BaLaFe3O7 in No. 35 | r²SCAN+U | max. atomic moment 3.74 μ_B | magnetisation μ_0M 0.00 T | energy by which FM order is favored over the best competing order -176 meV per magnetic atom